Computed values

Crystal, System, Method, Remark, Isotropic ¹³⁹La hyperfine coupling a [MHz], Axial ¹³⁹La hyperfine coupling b (A∥ = a + 2b) [MHz]
hexagonal La2O3, "Al-vacancy pair (Al_La–v_O), charge +1, spin 1/2, on the O site with 6 La at a mean 2.73 Å, about Cs symmetry, nucleus: La with 6 O at 2.34 to 2.70 Å, with the most spin", r²SCAN on HSE06 geometries, the isotropic part lacks core polarization, 255, 29.9